Task: estimate the HSE06-D3(BJ)//r2SCAN+rVV10 result for the reaction O-AlMeCl* + H2O → O-AlCl(OH)* + CH4 (co-reactant's ligand exchange; following O-H* + AlMe2Cl → O-AlMeCl* + CH4; the grafted Al is bonded to one O and one OH of the surface) on amorphous InGaZnO$_{4}$ with an areal OH density of 6.9 groups/nm² (1.16 nm² cell) (remark: not checked against measurements; one patch of a glass that a learned potential made; other bonds change too).
Answer: reaction energy (from the separated reactants to the separated products) -1.36 eV, reaction energy (from the separated reactants to the adsorbed products, before desorption) -1.64 eV and desorption energy of the gaseous product 0.28 eV

Q: What does transition-state theory on optB88-vdW//r2SCAN+rVV10 give for MoCl5 adsorbed on a full inhibitor layer of HCOOH (bound by HCOOH + OH* → CHO2* + H2O; 4.5 per nm²) on a-Al$_{2}$O$_{3}$ slab with 7.2 surface OH per nm² (1.11 nm² cell) (remark: not checked against measurements; one patch of a glass that a learned potential made; the slab has a lower form; with estimated vibrations)?
A: The Arrhenius activation energy of molecular desorption (400 °C) is 1.43 eV, the log10 of the rate constant of molecular desorption in s⁻¹ (250 °C) is 4.7, the log10 of the rate constant of molecular desorption in s⁻¹ (400 °C) is 7.8 and the log10 of the rate constant of molecular desorption in s⁻¹ (550 °C) is 9.7.

Q: What does harmonic transition-state theory on optB88-vdW//rev-vdW-DF2 give for the reaction CH3NH2* → CH3NH* + H* on Al-terminated RuAl(100) (remark: the same calculation in rev-vdW-DF2 missed its lab check on barriers)?
A: The log10 of the backward rate constant in s⁻¹ (300 °C, per site at unit coverages) is 1.4 and the log10 of the reaction probability per collision from the gas (300 °C) is -1.6.

Q: What does LC-ωPBE-D3(BJ)/SMD//B3LYP-D4 give for silicon–carbon bond cleavage by the F⁻ ion in water for SiC or SiCO modeled as the cluster Si(OH)$_{3}$-C(SiH$_{3}$)$_{3}$ (3 further explicit waters, etchant at 1 mol/L, associative path) (remark: this method missed its lab check)?
A: The Gibbs energy barrier at 25 °C (largest rise from the reactants or any minimum reached first) is 97.7 kJ/mol and the log10 of the Eyring rate per bond in s⁻¹ (25 °C, 1 mol/L of etchant) is -4.3.

Q: What does r2SCAN give for cleavage through a sheet of Cd on Al sites in the (111) plane of Al [Fm-3m] (3.63 Cd per nm² or 1 per 4 primitive cells of the plane, neutral cell, cut between atomic planes 2.30 Å apart) (remark: not checked against measurements)?
A: The relaxed work of separation (both faces together) is 1.494 J/m².

Q: What does RPBE//rev-vdW-DF2 give for MoOI$_{2}$* dissociation to MoOI* + I* at the (111) surface of molybdenum (remark: a bond is so stretched that an adsorbate may be little more than its pieces)?
A: The activation barrier from the adsorbed reactant is 0.00 eV.

Task: estimate the rev-vdW-DF2 result for a 5-layer stack of WSe2 in AbA BcB CaC AcA CaC stacking (sites lettered from the bottom, anions in capitals) (remark: not checked against measurements).
Answer: spacing between the facing atomic planes of layers 1 and 2 (from the bottom) 3.185 Å, spacing between the facing atomic planes of layers 2 and 3 (from the bottom) 3.185 Å, spacing between the facing atomic planes of layers 3 and 4 (from the bottom) 3.178 Å and spacing between the facing atomic planes of layers 4 and 5 (from the bottom) 3.178 Å

Task: estimate the LAK ΔSCF on r2SCAN geometries result for a Ga atom (with a share of the trapped electrons; neighbours O at 1.84, 1.86 and 1.94 Å; nearest metal Ga at 2.47 Å; 2.68 Å from the defect) at an O vacancy holding one H (charge -1; as H on metal; the missing O was bonded to 1 In, 1 Ga and 2 Zn; nearest metals In at 1.8 Å, Zn at 2.0 Å, Zn at 2.3 Å, Ga at 2.7 Å and Ga at 3.5 Å) in amorphous In-Ga-Zn oxide (In:Ga:Zn = 2:1:1) (remark: not checked against measurements; a learned potential made the glass; it may ionize in a larger cell; metals trap two of the electrons, and in HSE06 such forms are almost never as stable as charge +1; without the cell's charged background, about 0.2 eV higher per unit of positive charge).
Answer: core-level Ga 2p binding-energy shift (relative to its element's mean in the defect-free film) -0.83 eV

Task: estimate the r2SCAN+rVV10 result for one Xe atom in amorphous SiO$_{2}$ network (at one cell's bottleneck, in a ring of 9 Si and 9 O atoms, centred 2.59 Å from the nearest atom of the undisturbed glass, closest contact Xe to O 2.93 Å, at the transition state) (remark: a learned potential made the glass).
Answer: Bader charge of Xe 0.05 e, largest displacement of an atom of the glass 0.45 Å and strain energy of the glass 0.37 eV

Q: What does LAK give for interstitial-type O defect in an electrode/dielectric/electrode stack of W(110) and amorphous HfO$_{2}$ (3.4 Å inside the electrode from interface 1, 8.8×10¹³ per cm²) (remark: one site in one model)?
A: The Bader charge of the O atom is -1.38 e.

Task: estimate the r2SCAN ΔSCF on r2SCAN+rVV10 geometries result for a surface Ga atom (bonded to 5 O, and to O of the adsorbate; 1.8 Å below the adsorbate-free surface's top heavy atom) beside the adsorbed product of the step O-H* + MoO2Cl2 → O-MoO2Cl* + HCl on hydroxylated β-Ga$_{2}$O$_{3}$(010) (5.8 terminal OH/nm², 5.8 bridging OH/nm²) (coverage 0.73 per nm²) (remark: its lab check passed, but had no case like this; its calibration, in a metal, may not carry over; the product may have lower forms).
Answer: core-level Ga 2p3/2 binding energy (from the vacuum level of the adsorbate-free surface, calibrated to one measured line) 1122.51 eV

Task: estimate the RPBE//rev-vdW-DF2 result for the elementary step Al(CH$_{2}$CHCH$_{2}$)(CH$_{3}$)* → Al(CH$_{3}$)* + CH$_{2}$CHCH$_{2}$* on RhAl(110) with mixed Al/Rh termination.
Answer: activation barrier from the adsorbed reactant 0.15 eV

Task: estimate the harmonic transition-state theory on RPBE//rev-vdW-DF2 result for the surface step CoH* + H* → Co* + H$_{2}$* on the Co/Si-terminated CoSi(100) surface (remark: no saddle was found on the path).
Answer: log10 of the forward rate constant in s⁻¹ (200 °C, per site at unit coverages) 9.1, log10 of the forward rate constant in s⁻¹ (300 °C, per site at unit coverages) 10.0, log10 of the forward rate constant in s⁻¹ (400 °C, per site at unit coverages) 10.7 and log10 of the backward rate constant in s⁻¹ (300 °C, per site at unit coverages) 11.8

Q: What does RPBE on rescaled r2SCAN geometries give for an isolated 1.07 nm thick (0001) slab of Ru (elemental ruthenium) [P6$_{3}$/mmc] (5 atomic layers, with 7.9 O atoms/nm² adsorbed in an ordered layer on the top face, 300 K, current along [11-20]) (remark: not checked against measurements)?
A: The ballistic conductance per width is 17.0 G₀/nm, the ballistic conductance per cross-sectional area is 1.22 ×10¹⁵ S/m², the ratio to the bulk's ballistic conductance per area is 0.850, the ratio to the bulk's conductivity (at the same constant relaxation time) is 0.580 and the ratio to the clean film's ballistic conductance (along the same crystal direction) is 0.702.

Task: estimate the PBEsol result for the band of the Al-N stretch of NH2 bonded to Al (mixed with the motion of the slab's own bonds; 2 modes per cell) at the reacting site before the step N-H* + SiMe3(NMe2) → N-SiMe3* + HNMe2 on AlN(10$\bar{1}$0) with NH$_{2}$ and H coadsorbed one per site on all first-layer Al and N atoms respectively (0.9 nm² cell) (remark: not checked against measurements).
Answer: infrared intensity (per cell, field normal to the surface) 39 km/mol

Q: What does r2SCAN give for vacancy-assisted Co migration in RuTi [Pm$\bar{3}$m] (on Ti's site, paired with a vacancy of Ti, rich limits set by the pure elements or spontaneous vacancies, ignoring other compounds) (remark: this method missed its lab check; an upper bound; diffusion in real samples may be far faster)?
A: The activation energy of diffusion with equilibrium vacancies (Ru-rich) is 5.09 eV and the activation energy of diffusion with equilibrium vacancies (Ti-rich) is 6.79 eV.

Task: estimate the scalar-relativistic r2SCAN result for an isolated pair of neutral Kr and Ba atoms (lowest electronic state found, spin-unrestricted).
Answer: net number of unpaired spins (0.35 Å apart) 2, net number of unpaired spins (0.4 Å apart) 2, net number of unpaired spins (0.45 Å apart) 0.00, net number of unpaired spins (0.5 Å apart) 2, net number of unpaired spins (0.6 Å apart) 6 and net number of unpaired spins (0.7 Å apart) 0.00

Q: What does r2SCAN+rVV10 give for MoO2Cl2 adsorbed on bare NiSi(010), in the setting Pnma, whose b is the shortest axis (coverage 0.89 per nm², intact) (remark: the thin slab distorts; the surface is metastable, as it has a lower form)?
A: The largest change in Mo-O bond length on adsorption is 0.250 Å.

Q: What does r2SCAN with semicore states give for an O atom (bonded to 3 In and 1 Zn at 2.00 to 2.28 Å) in amorphous In-Zn oxide (In:Zn = 2:1) (defect-free, quenched sample 1) (remark: such values missed their lab check; a learned potential made the glass)?
A: The quadrupole coupling C_Q of ¹⁷O is 1.51 MHz.

Task: estimate the HSE06 result for Cu on Zn's site next to a vacancy of Zn in wurtzite ZnO [P63mc] (charge 0, spin 3/2, about C1 symmetry, nucleus: O with 3 Zn at 2.00 to 2.01 Å, 3.89 Å from the atom with the most spin) (remark: sensitive to the k-mesh).
Answer: isotropic ¹⁷O hyperfine coupling a -18.6 MHz, axial ¹⁷O hyperfine coupling b (A∥ = a + 2b) -42.4 MHz, quadrupole coupling eQVzz/h of ¹⁷O -13.3 MHz, field-gradient asymmetry η 0.01, net spin on the atom (in its Voronoi cell) 0.861 electrons and net s spin on the atom (in its PAW sphere) 0.013 electrons

Task: estimate the LAK on r2SCAN geometries result for an O atom (bonded to 1 In and 2 Zn; 2.73 Å from the defect) at interstitial H (charge -1; as a hydroxyl; nearest metals Ga at 2.4 Å, Zn at 2.4 Å, Ga at 2.6 Å, In at 2.8 Å and Zn at 2.9 Å) in amorphous indium gallium zinc oxide with an atomic ratio of In:Ga:Zn = 2:2:1 (remark: such values missed their lab check; a learned potential made the glass; it may ionize in a larger cell; metals trap two of the electrons, and in HSE06 such forms are almost never as stable as charge +1).
Answer: quadrupole coupling C_Q of ¹⁷O 4.75 MHz

Q: What does r2SCAN on HSE06 geometries give for O on C's site next to a vacancy of C in 3C-SiC [F-43m] (3C polytype, charge +1, spin 1/2, about Cs symmetry, nucleus: Si with 2 C at 2.02 Å and 3 Si at 2.35 to 2.63 Å, 2.63 Å from the atom with the most spin) (remark: the isotropic part lacks core polarization)?
A: The isotropic ²⁹Si hyperfine coupling a is 86.7 MHz and the axial ²⁹Si hyperfine coupling b (A∥ = a + 2b) is -9.03 MHz.

Task: estimate the rev-vdW-DF2 result for bulk solid Ti(C$_{7}$H$_{13}$BN)Cl$_{3}$ (molecular crystal, space group P21, 2 formula units per primitive cell) (remark: this method missed its lab check on differences between like compounds; probably too high, as the crystal has no thermal expansion or disorder).
Answer: sublimation entropy at 298 K and 1 bar 210 J/(mol K)

Task: estimate the r2SCAN+rVV10 with HSE06 band edges result for the point defect O$_{Se}$ in As$_{2}$Se$_{3}$ (diarsenic triselenide) [C2/m] (on the 4i site with 3 As neighbours at a mean 2.64 Å) (remark: unreliable, as a larger cell changes the relaxation energy greatly; this method missed its lab check on levels).
Answer: relaxation energy (electron capture at charge -1) 0.67 eV

Q: What does r2SCAN-D4//PBE0-D3(BJ) give for the gas-phase reaction Sn(NH2)3(NMe2) → Sn(NH2)2(NMe2) + NH2 (remark: not checked against measurements)?
A: The bond dissociation enthalpy at 298 K is 260.5 kJ/mol.

Q: What does r2SCAN give for interstitial oxygen in amorphous indium gallium oxide (In:Ga = 1:1) (at a site where it rests at charge 0 as a peroxide ion, with O bonded to Ga at 1.92 Å, Ga at 2.08 Å, In at 2.56 Å, and O bonded to Ga at 2.07 Å, In at 2.12 Å) (remark: a learned potential made the glass; not checked against measurements, and a related check on crystals missed; a single hole may be bound too weakly; one site in one model)?
A: The effective correlation energy U is -0.06 eV.

Q: What does ωB97X-D3(BJ) give for gaseous AlCl(OMe)⁻ (singlet, anion of: chloro(methoxo)aluminium)?
A: The zero-point energy is 1.153 eV, the lowest harmonic wavenumber is 64 cm-1 and the highest harmonic wavenumber is 3054 cm-1.

Task: estimate the ωB97M-V//ωB97X-D3(BJ) result for the gas-phase dissociation SeCl(NMe2)⁻ (in loosely held pieces) → SeCl⁻ + NMe2 (remark: not checked against measurements).
Answer: dissociation energy at 0 K 1.53 eV

Task: estimate the a collision-limit estimate on PBE0-D3(BJ) result for the gas-phase reaction WHCl5 → WCl5 + H (remark: not checked against measurements; spin-orbit coupling is treated only roughly).
Answer: log10 of an upper bound on the high-pressure rate constant in s⁻¹ (200 °C) 1.1, log10 of an upper bound on the high-pressure rate constant in s⁻¹ (300 °C) 3.7 and log10 of an upper bound on the high-pressure rate constant in s⁻¹ (400 °C) 5.5

Q: What does PBEsol ΔSCF on HSE06 geometries give for an O atom (bonded to 1 Si at 1.61 Å and 1 Hf at 2.10 Å with an angle of 128°; 4.9 Å from the defect's centre; 0.7 Å into the amorphous SiO2 from the interface) at an O vacancy (charge 0; 0.4 Å into the orthorhombic Hf0.5Zr0.5O2 from the interface) in a stack of orthorhombic Hf0.5Zr0.5O2(100) on amorphous SiO2 (remark: atoms' shifts narrowly missed their lab check; one small model of the interface; the alloy is an ordered stand-in)?
A: The core-level O 1s binding-energy shift (relative to the same atom without the defect) is 0.04 eV, the initial-state part of the O 1s shift (relative to the same atom without the defect) is 0.04 eV and the final-state (screening) part of the O 1s shift (relative to the same atom without the defect) is 0.00 eV.

Q: What does r2SCAN give for phosphorus incorporated on the silicon sublattice at the [1$\bar{1}$0]-axis (112) symmetric tilt grain boundary of C11b-phase MoSi$_{2}$ (1.22 solute atoms per nm²)?
A: The shortest P-Si distance is 2.27 Å, the shortest P-Mo distance is 2.39 Å, the Bader charge of the P solute is -1.02 e and the expansion normal to the boundary, relative to the clean one is -0.05 Å.

Q: What does r2SCAN+rVV10 give for a slab model of the orthorhombic Pca21 HfO$_{2}$ (001) surface (free-standing, 6 cation layers) (polar axis c, 1×2 cell, with 2 × (OH⁻ added on the positive face and H⁺ added on the negative face), doped with 1 Ta for Hf and 1 N for O per 52 Å² cell, dopants in the outermost cation layer at the polarization's positive face) (remark: not checked against measurements; includes a lasting rearrangement of the host)?
A: The shortest distance from Ta to N is 2.23 Å and the mean change in the bond vectors far from the dopants is 0.02 Å.